First-principles data

4H-Ag [P63/mmc], started as P63/mmc by r²SCAN (remark: doubtful) => average Fermi velocity 14.17 10⁵ m/s, structural energy difference ΔE relative to the fcc phase -3.22 meV per atom
B2 CoAl [Pm-3m], +2.25% uniaxial strain along [110], other dimensions held by PBE (remark: doubtful) => average Fermi velocity 2.759 10⁵ m/s
hcp Re, -1.5% biaxial strain in the (10-10) plane by LDA+SOC (remark: doubtful) => average Fermi velocity 4.889 10⁵ m/s
B2 PdCu [#221], -1% uniaxial strain along [110] by LDA => average Fermi velocity 3.701 10⁵ m/s, strain energy 0.590 meV per atom, stress along the uniaxial loading direction (positive for tension) -1.328 GPa
RuAl [#123], on the lattice of RuIr by r²SCAN (remark: doubtful) => average Fermi velocity 4.667 10⁵ m/s
TaGe [#194] by WC (remark: doubtful) => average Fermi velocity 3.696 10⁵ m/s
KSn [Cmcm] by LDA (remark: doubtful) => average Fermi velocity 4.415 10⁵ m/s
fcc Ca [#225] by LDA => average Fermi velocity 3.158 10⁵ m/s